CuNi (space group Cmmm)
functional: DFT (PBEsol)
volume: 11 Å³ per atom

eta-Cu2In (space group P63/mmc)
functional: DFT (PBEsol)
volume: 15 Å³ per atom

GeS₄Si (space group I-4), +1.2% uniaxial strain parallel to [110]
functional: DFT (PBE)
volume: 25 Å³ per atom

MnNbTaV₃ (space group R3m)
functional: DFT (PBE)
volume: 15 Å³ per atom

F₇Na₂Ni₂Rb (space group I4/mmm)
functional: PBE+U
volume: 14 Å³ per atom

PbZnSe2 (space group P3m1)
functional: r2SCAN+rVV10
volume: 29 Å³ per atom

Heusler GeMnRh₂
functional: DFT (PBEsol)
volume: 14 Å³ per atom

tin(IV) sulfide (space group P4₂/mnm)
functional: MACE-MPA-0 (machine-learned potential)
volume: 24 Å³ per atom